First-principles data

With HSE06 ΔSCF on r2SCAN geometries, we obtain for the tungsten–strontium complex (W_Hf–Sr_Hf) in monoclinic hafnium dioxide (charge 0, atom: W with 7 O at 1.83 to 2.25 Å, part of the defect) (remark: such values missed their lab check, which had only other elements) a W 4f binding energy minus that of tungsten substituting for hafnium in charge state +2 of -0.59 eV.

Calculations on the band of the C-H stretch of CH3 bonded to N (the higher in wavenumber of 2 such; one mode per cell) at the reacting site after the step SiMe3(NMe2) → SiMe3* + NMe2* on O/Mo(110) (2×1), 0.5 ML in threefold hollow sites (1.1 nm² cell) with GGA-PBEsol (remark: such values missed their lab check in r2SCAN+rVV10; the product may have lower forms) yield a harmonic wavenumber of 2922 cm^-1.

With r²SCAN, we obtain for Cu3Sn (Pmmn) (D0a structure, axes b < c < a, in tension along [100], other stresses relaxed) a separation of the neighboring copper atoms pulled apart most under tensile loading to 0% strain of 2.769 angstrom, a separation of the neighboring copper atoms pulled apart most under tensile loading to 1% strain of 2.802 angstrom, a separation of the neighboring copper atoms pulled apart most under tensile loading to 2.5% strain of 2.853 angstrom, a separation of the neighboring copper atoms pulled apart most under tensile loading to 5% strain of 2.938 angstrom, a separation of the neighboring copper atoms pulled apart most under tensile loading to 7.5% strain of 3.035 angstrom and a separation of the neighboring copper atoms pulled apart most under tensile loading to 8.8% strain of 3.078 angstrom.

With RPBE//r2SCAN+rVV10, we obtain for the reaction SiHCl(g) + H* → SiH2Cl* (insertion in a surface bond) at a surface Si atom on H:3C-SiC(001) (2×1 reconstruction) (1.52 nm² cell) (remark: not checked against measurements) a forward reaction barrier from the adsorbed state of 0.17 eV, an ETS − E(separated reactants) of 0.01 eV and an activation energy of the reverse reaction of 1.51 eV.

Calculations on the in-layer Pt interstitial defect in free-standing ML 2H-MoTe2 with HSE06 (remark: such sites, shapes and spins missed their lab check) yield a Bader charge of Pt for the defect in charge state 0 of -0.71 e, a nearest-neighbour Pt–Te distance in charge state -1 of 2.58 angstrom, a Bader charge of Pt for the defect in charge state -1 of -0.70 e, a nearest-neighbour Pt–Te distance in charge state -2 of 2.58 angstrom and a Bader charge of Pt for the defect in charge state -2 of -0.69 e.

With ωB97X-D3(BJ), we obtain for gaseous TiCl3(hmds)⁺ (doublet, cation of: (bis(trimethylsilyl)amido)trichlorotitanium) a zero point energy (ZPE) of 6.401 eV.

With r2SCAN on r2SCAN+rVV10 geometries, we obtain for a C atom (in C5H13O2Si; bonded to 3 H and O; one of 2 alike) of reacted Si(nPr)(OMe)3 (split into C5H13O2Si (on W) and CH3O (on W)) on bare W(110) (coverage 0.67 per nm²) (remark: other products may be lower) a Bader effective charge of carbon in the ground state of 0.42 e, an atoms-in-molecules (AIM) charge on C with the core vacancy present and its charge counted of -0.64 e and a Bader electrons gained by the adsorbate upon core-hole creation (overestimates the charge transfer) of 0.54.

With DD-PBE0 on HSE06 geometries, we obtain for the lithium–silver complex (Li_i–Ag_Zn) in zinc monoxide (ZnO) (charge +1, spin 1/2, about Cs symmetry, nucleus: O with 3 Zn at 1.96 to 2.03 Å and 1 Ag at 2.04 Å, 2.04 Å from the atom with the most spin) an isotropic hyperfine parameter a for ¹⁷O of -19.7 MHz, an anisotropic ¹⁷O hyperfine coupling constant b (A∥ = a + 2b) of -27.6 MHz, an e²qQ/h for ¹⁷O of -2.25 MHz and a site spin magnetisation (Voronoi-cell integration) of 0.162 electrons.

Calculations on Re diffusion along the Mo(110)/Ti-terminated TiN(111) coincidence interface (matched at 14:13 surface cells, rotated by 0.8°, TiN strained by 0.2% and -2.7%) with RPBE (remark: the same calculation in r2SCAN missed its lab check; an idealized interface) yield a solute segregation energy from the preferred site in bulk molybdenum (negative for binding) of -0.29 eV.

Calculations on Si-N cleavage by aqueous HF/H3PO4 in a Si(CH3)2(NH2)-NHSiH3 cluster representing SiCN (3 further explicit waters, etchant at 1 mol/L, its parts already together, associative path) with B3LYP-D4/C-PCM (remark: this method missed its lab check; ωB97M-V's Si-N barriers are far below those from measured etch rates) yield a G(top) − G(bottom) at 25 °C for the two points that set the ωB97M-V barrier of 40.5 kJ mol⁻¹.

Calculations on the gas-phase dissociative ionization e⁻ + PMe2(SiMe3) → PMe(SiMe3) + CH3⁺ + 2 e⁻ with ωB97M-V//ωB97X-D3(BJ) (remark: not checked against measurements) yield an Eth (thermochemical, 0 K) of 12.82 eV.

Calculations on the tellurium–germanium complex (Te_Si–Ge_Si) in elemental silicon (Si) (charge +1, spin 1/2, about C3v symmetry, nucleus: Ge with 3 Si at 2.37 to 2.38 Å and 1 Te at 2.73 Å, part of the defect and with the most spin) with HSE06 (remark: probably depends on the cell's size; sensitive to the k-mesh; rough, as it's sensitive to the k-mesh; the isotropic part lacks core polarization) yield an a_iso(⁷³Ge) of -2.46 MHz and a ⁷³Ge axial hyperfine parameter b (defined by A∥ = a + 2b) of -4.53 MHz.